Within transition-state theory on rev-vdW-DF2//r2SCAN+rVV10, (cyclopentadienyl)tris(dimethylamido)hafnium adsorbed on a full inhibitor layer of butanoic acid (bound by nPrCOOH + NH2* → C4H7O2* + NH3; 4.3 per nm²) on NH$_2$/NH-terminated amorphous Si$_3$N$_4$ (4.3 NH$_2$/nm², 4.3 NH/nm²) (cell footprint 1.16 nm², gas pressure set to 10 Pa) (remark: not checked against measurements; one patch of a glass that a learned potential made; the slab has a lower form; with estimated vibrations) is found to have a base-10 logarithm of the equilibrium fractional coverage of the intact adsorbate at 250 °C, without reactions of -8.6. Fe(C$_5$H$_5$)$_2$(cr) (molecular crystal, space group P21/c, Z = 2 in the primitive cell) was studied in PBE0-D4//rev-vdW-DF2 (remark: the same calculation in rev-vdW-DF2 missed its lab check on differences between like compounds; melting and decomposition are ignored; this method overstates metal-organics' vapor pressures, on average over tenfold), where its log₁₀(P$_{sat}$/Pa) at 0 °C equals 1.4, its log₁₀(P$_{sat}$/Pa) at 25 °C equals 2.4, its log₁₀(P$_{sat}$/Pa) at 50 °C equals 3.3, its log₁₀(P$_{sat}$/Pa) at 100 °C equals 4.7 and its temperature for a sublimation pressure of 1 Torr equals 291 K. the gas-phase dissociative ionization e⁻ + GeH2(NCMe) → GeH(NCMe)⁺ + H + 2 e⁻ (NCMe: acetonitrile) was studied in B2GP-PLYP-D3(BJ)//ωB97X-D3(BJ) (remark: not checked against measurements), where its E$_{th}$ (thermochemical, 0 K) equals 8.92 eV. Tricarbonyl(trimethylenemethane)ruthenium adsorbed on a full inhibitor layer of (dimethylamino)trimethylsilane (bound by SiMe3(NMe2) + H* → SiC3H9* + C2H7N; 2.7 per nm²) on amorphous MoO3 with 4.1 OH per nm² (a model of molybdenum's native oxide) (1.46 nm² cell, gas at 10 Pa) was studied in transition-state theory on r2SCAN+rVV10 (remark: not checked against measurements; one patch of a glass that a learned potential made; with estimated vibrations), where its base-10 logarithm of the equilibrium fractional coverage of the intact adsorbate at 250 °C, without reactions equals -9.6. An O atom (neighbours Zn at 1.93 Å (which has 4 O), Zn at 1.97 Å (4 O), Zn at 2.00 Å (4 O), Zn at 2.01 Å (5 O); 3.9 Å from the defect) at an O vacancy holding one H (charge -1; as H on metal; the missing O was bonded to 1 In, 2 Ga and 1 Zn; nearest metals Ga at 1.8 Å, In at 2.5 Å, Ga at 2.5 Å, Zn at 2.7 Å and Zn at 2.9 Å) in a-InGaZnO$_4$ (low density, 5.53 g/cc) was studied in DFT-r2SCAN (remark: not checked against measurements; a learned potential made the glass; it may ionize in a larger cell; metals trap two of the electrons, and in HSE06 such forms are almost never as stable as charge +1; includes a lasting rearrangement of the glass; without the cell's charged background, about 0.2 eV higher per unit of positive charge; with the core hole its sign may differ), where its initial-state O 1s core-level shift (CLS) from the mean O binding energy in the defect-free film equals -0.42 eV and its O 1s binding energy shift in the initial-state approximation, relative to the same atom without the defect equals -0.81 eV. Within PBEsol on rescaled r2SCAN geometries, O at a vacancy trap on the Ru sublattice of Ru$_2$Al$_3$ (I4/mmm) (O coordinated by 5 Al, vacancy formation energy included, O from H$_2$O releasing H$_2$, removed Ru referenced to elemental Ru) (remark: not checked against measurements) is found to have an E$_{sol}$ (no ZPE) of 1.29 eV and a solution energy E$_{sol}$ with r²SCAN ZPE of 1.06 eV. Within HISS, nitrogen substituting for oxygen in amorphous gallium zinc oxide with Ga:Zn = 2:1 (O site, d(O–Ga) = 1.85, 2.03 Å and d(O–Zn) = 2.12, 2.15 Å in the pristine structure) (remark: a learned potential made the glass; not checked against measurements, and a related check on crystals missed; one site in one model) is found to have a reaction energy for filling the oxygen vacancy with ½N$_2$ (charge state 0 → -1, Fermi level at the CBM, negative if favorable) of -1.11 eV and a reaction energy for filling the oxygen vacancy with ½N$_2$ (charge state +2 → -1, Fermi level at the CBM, negative if favorable) of -2.42 eV. Within scalar-relativistic CCSD(T), the Mn–La pair (neutral atoms, isolated) (pair energy minus the sum of the isolated-atom energies, lowest state found) (remark: not checked against measurements) is found to have an interaction energy at a separation of 0.9 Å of 234.8 eV, an interaction energy at a separation of 1 Å of 141.0 eV, an interaction energy at a separation of 1.1 Å of 86.00 eV, an interaction energy at a separation of 1.2 Å of 52.78 eV, an interaction energy at a separation of 1.3 Å of 32.29 eV and an interaction energy at a separation of 1.4 Å of 19.43 eV. A carbon-for-aluminum substitution in rhombohedral LaAlO$_3$ (R-3c) was studied in r2SCAN with HSE06 band edges (remark: this method missed its lab check on levels), where its ZPL position for hole capture by a center of charge 0 equals 3.93 eV, its relaxation energy for hole capture in charge state 0 equals 1.82 eV, its average phonon energy for hole capture in charge state 0 equals 85 meV, its lower limit of the Huang-Rhys parameter for hole capture at q = 0 equals 21.4, its classical activation barrier to radiationless hole capture at a centre of charge 0 equals 0.61 eV and its FWHM at 300 K of the luminescence from hole capture by a centre of charge 0 equals 0.96 eV. A zinc interstitial in In$_3$AlAs$_4$ (P-43m) (ordered alloy, under the most favorable growth conditions for the defect, Δμ_Zn = 0 eV relative to the elemental phase) was studied in r2SCAN+rVV10 with HSE06 band edges + a hydrogenic model with r2SCAN's band mass (remark: a lower state may be missing; not checked against measurements), where its formation energy at the VBM for charge state +1 equals 1.04 eV and its formation energy at the VBM for charge state 0 equals 2.07 eV. Within ωB97M-V//ωB97X-D3(BJ), the gas-phase dissociation Mo(Me-amd)2⁺ → Mo(Me-amd) + Me-amd⁺ (rearranged) (Me-amd: N,N'-dimethylacetamidinato) (remark: not checked against measurements) is found to have a D(0 K) of 7.55 eV. Within one-shot HSE06 on r2SCAN+rVV10 orbitals and geometries, a freestanding (010)-oriented Hf$_{0.5}$Zr$_{0.5}$O$_2$ thin film 4 cation layers thick, cut from the ferroelectric orthorhombic Pca2_1 phase (polar c axis, layer-by-layer Hf/Zr ordering, 2 adsorbed H$_2$O per face per 27 Å² surface unit cell) (remark: not checked against measurements; sensitive to the arrangement of H; the k-mesh can miss a band edge) is found to have a depth of the bulk conduction band minimum below the mean vacuum level of the two faces of 1.96 eV. a freestanding (001)-oriented HfO$_2$ thin film 6 cation layers thick, cut from the ferroelectric orthorhombic Pca2_1 phase (c-axis polarization, per 26 Å² cell: 1 extra F⁻ on the positive side, 1 F in place of O on the negative side) was studied in r2SCAN+rVV10 (remark: not checked against measurements), where its avg. cation Bader charge, cation layer no. 1 from positive polar face equals 2.63 e, its avg. cation Bader charge, cation layer no. 2 from positive polar face equals 2.66 e, its avg. cation Bader charge, cation layer no. 3 from positive polar face equals 2.66 e, its avg. cation Bader charge, cation layer no. 4 from positive polar face equals 2.66 e, its avg. cation Bader charge, cation layer no. 5 from positive polar face equals 2.66 e and its avg. cation Bader charge, cation layer no. 6 from positive polar face equals 2.64 e. In⁻ formation from gaseous In(NH$_3$) by electron attachment with loss of neutral NH$_3$ was studied in PBE0-D3(BJ)//ωB97X-D3(BJ) (remark: not checked against measurements; an atom's spin-orbit lowering may be too small), where its E$_{th}$ (thermochemical, 0 K) equals -0.07 eV. NiAl (Pm-3m) ((110)[001] shear loading, all other σ$_{ij}$ = 0) was studied in DFT-r2SCAN, where its G (small strain) equals 133 GPa. Ca-Mo co-doped m-HfO$_2$ (P21/c), 6.25 cat% Ca and 6.25 cat% Mo (relaxed lattice parameters and positions (zero stress), one Hf$_{28}$Ca$_2$Mo$_2$O$_{64}$ SQS, no configurational averaging) was studied in r2SCAN+rVV10, where its average low-frequency dielectric constant at constant strain equals 19.2, its lowest principal low-frequency permittivity at constant strain, electronic plus ionic equals 15.5, its middle eigenvalue of the static dielectric tensor at fixed strain equals 20.5 and its largest principal static ε$_r$ at constant strain equals 21.6. Within LC-ωPBE-D3(BJ)/SMD//B3LYP-D4 with no outer waters, the aqueous conversion of [Cr(HO2)3(H2O)3] (octahedral, quartet, ligand bound by 3 O, protonated at O ×3) to [Cr(HO2)3(H2O)2] (octahedral, quartet, ligand bound by 3 O and 1 OH, protonated at O ×2 and coordinated O) (balanced by liquid water; ligand, in any protonation state: peroxide) (remark: not checked against measurements) is found to have a standard free energy change ΔG° at 25 °C of 15.1 kJ mol⁻¹. Within r2SCAN+rVV10 with HSE06 band edges, a rhodium-for-tungsten substitution in 2H-WSe$_2$ (P6$_3$/mmc) is found to have a ZPL position for hole capture by a center of charge -1 of 0.81 eV, a relaxation energy for hole capture in charge state -1 of 0.11 eV, an average phonon energy for hole capture in charge state -1 of 15 meV, a classical activation barrier to radiationless hole capture at a centre of charge -1 of 1.18 eV and a FWHM at 300 K of the luminescence from hole capture by a centre of charge -1 of 0.18 eV. atomic C adsorbed on Si-terminated MnP-type RhSi(011) (axes b < a < c) was studied in rev-vdW-DF2 (remark: this method missed its lab check), where its formation energy relative to CH$_4$(g) and H$_2$(g) equals 2.91 eV. Within ωB97M-V//ωB97X-D3(BJ), the gas-phase dissociative ionization e⁻ + MoO(OH)2 → Mo(OH)2⁺ + O + 2 e⁻ (remark: not checked against measurements; a ground state's spin is unsure) is found to have an E$_{th}$ (thermochemical, 0 K) of 13.69 eV. A C atom (in CH3; bonded to 3 H, and to 3 Co of the surface; one of 2 alike) of reacted InMe3 (split into CH3In (on Co) and 2 × CH3 (on Co)) on clean Co(0001) (adsorbed at an areal density of 1.19/nm²) was studied in r2SCAN+rVV10 (remark: other products may be lower), where its carbon–hydrogen bond length equals 1.11 Å, its interatomic distance of the C-Co bond (adsorbate to substrate) equals 2.16 Å and its vertical position with respect to the top non-H surface atom prior to adsorption equals 1.7 Å. Within B2GP-PLYP-D3(BJ)//ωB97X-D3(BJ), the gas-phase dissociative ionization e⁻ + Pt(MeCp)Me3 → PtMe3 + MeCp⁺ + 2 e⁻ (remark: not checked against measurements; a ground state's spin is unsure) is found to have an E$_{th}$ (thermochemical, 0 K) of 11.39 eV. The reaction Mo(PhEt)2 → Mo(PhEt)* + PhEt* (Mo(PhEt)2 = bis(ethylbenzene)molybdenum) on clean Pt(111) (cell footprint 1.07 nm², gas pressure set to 10 Pa) was studied in transition-state theory on rev-vdW-DF2//r2SCAN+rVV10 (remark: this method missed its lab check on sticking probabilities; a by-product's leaving isn't counted; a structure isn't fully relaxed; crowded by its periodic images; from a constrained structure, not a true saddle; its electronic state is in doubt; the adsorbed molecule has a nearly broken bond; with estimated vibrations), where its lg(r$_{net}$ / s⁻¹) per site, competing pathways excluded, T = 150 °C equals 4.2, its lg(r$_{net}$ / s⁻¹) per site, competing pathways excluded, T = 250 °C equals 4.1, its lg(r$_{net}$ / s⁻¹) per site, competing pathways excluded, T = 350 °C equals 4.1 and its lg(r$_{net}$ / s⁻¹) per site, competing pathways excluded, T = 450 °C equals 4.0. subsurface interstitial B under the Al/Sc-terminated Al3Sc(111) surface (1.1 B atoms/nm², most stable site up to 2.15 Å deep) was studied in rev-vdW-DF2 (remark: a host atom moved far off its site), where its vibrational wavenumber of B in the frozen host (lowest of its three modes) equals 270 1/cm, its vibrational wavenumber of B in the frozen host (intermediate mode of three) equals 274 1/cm and its highest of three vibrational eigenfrequencies with only the B atom free to move equals 518 1/cm. Within HSE06 ΔSCF, an O atom (bonded to 2 Si at 1.61 to 1.67 Å with an angle of 134°; 3.0 Å from the defect's centre; 1.4 Å into the amorphous SiO2 from the interface) at a Si dangling bond (backed by two Si and one Ge, a centre of the Pb family) with B in place of the Si (charge -1; spin moment 1 μB; 1.1 Å into the Si0.5Ge0.5 from the interface) in a stack of SiO2 on Si0.5Ge0.5(001) strained to Si (remark: atoms' shifts narrowly missed their lab check; one small model of the interface; the alloy is an ordered stand-in; the mean of any spin-split line) is found to have an O 1s CLS vs. the same atom with the defect absent of -0.58 eV. Within r2SCAN+rVV10, wurtzite-type Al$_{0.75}$Sc$_{0.25}$N containing Zr at 6.25% of cation sites and charge-balancing cation vacancies at 2.08% of cation sites ((0001) film, -3% biaxial strain, one Al$_{32}$Sc$_{12}$Zr$_3$N$_{48}$ SQS) (remark: this method missed its lab check) is found to have a square of the thickness-mode electromechanical coupling factor k$_t$ of 10.0 %. An oxygen-site vacancy complexed with a hydrogen interstitial in cuprite (Cu$_2$O) (charge +1, D2d but nearly Td symmetry, atom: the defect's H, with 4 Cu as neighbours) was studied in DFT-r2SCAN (remark: the H fills the vacancy), where its highest local vibrational mode (LVM) frequency with only this atom allowed to move equals 1311 1/cm, its middle principal Einstein frequency of the atom with the rest of the lattice held fixed equals 1308 1/cm and its Einstein-oscillator wavenumber ν̃_E for one atom vibrating along its axis of smallest force constant in an otherwise rigid lattice equals 1230 1/cm. An O atom (neighbours Ga at 1.88 Å (which has 4 O), Ga at 1.93 Å (5 O), Ga at 1.98 Å (5 O)) in amorphous In-Ga oxide (In:Ga = 1:1) (defect-free, quenched sample 2, 1 eV broadening, energy scale calibrated to ZnO's measured peak) was studied in LAK with a full core hole on r2SCAN geometries (remark: such values missed their lab check; a learned potential made the glass), where its X-ray absorption onset E$_{onset}$ at the O K edge (0.25 Mb criterion) equals 532.60 eV, its intensity-weighted mean energy of the O K-edge absorption (528–548 eV) equals 538.67 eV, its O K-edge XAS peak position (1st of 3 peaks) equals 535.0 eV, its O K-edge XAS peak position (peak 2 of 3) equals 537.8 eV and its energy of the 3rd of 3 peaks in the O K-edge XAS spectrum equals 541.5 eV. Within DFT-r2SCAN, an ordered alloy formed by replacing 1 out of every 16 Si atoms with Al in Si (Fd-3m) (neutral Si$_{15}$Al supercell, space group F-43m, uniaxial tension along [111], all other stress components relaxed) is found to have a volumetric strain at a tensile strain of 1% of 0.5 %, a volumetric strain at a tensile strain of 2.5% of 1.2 %, a volumetric strain at a tensile strain of 5% of 2.6 %, a volumetric strain at a tensile strain of 7.5% of 4.2 %, a volumetric strain at a tensile strain of 10% of 6.0 % and a volumetric strain at a tensile strain of 12.5% of 8.0 %. the surface reaction CH$_3$OH* + F* ⟶ CH$_3$O* + HF* on the Ir(111) slab was studied in harmonic transition-state theory on RPBE//rev-vdW-DF2, where its common logarithm of the rate constant of the back reaction in s⁻¹ per site, at 300 °C and unit coverages equals 12.7. One N2 molecule in glassy SiO$_2$ (bottleneck of one cell, ring = 8 Si + 8 O, d(bottleneck center–nearest atom) = 2.04 Å in the unperturbed host, guest–host d$_{min}$ = 2.59 Å for N···O) was studied in rev-vdW-DF2 on r2SCAN+rVV10 geometries (remark: not checked against measurements; a learned potential made the glass), where its E$_a$ for permeation (highest transition state on the easiest route through the glass vs. the free gas) equals 1.08 eV and its E$_a$ for diffusion (highest transition state on the easiest route through the glass vs. the most stable site) equals 1.36 eV. SiCl$_2$I$_2$(ads) → SiClI$_2$(ads) + Cl(ads) on Si-terminated tetragonal WSi$_2$(112) was studied in harmonic transition-state theory on r2SCAN+rVV10//rev-vdW-DF2 (remark: the same calculation in rev-vdW-DF2 missed its lab check on barriers; an adsorbate has partly split; further bonds break past the saddle), where its log10(k$_f$/s⁻¹) at 200 °C equals 2.4, its log10(k$_f$/s⁻¹) at 300 °C equals 4.2 and its log10(k$_f$/s⁻¹) at 400 °C equals 5.5.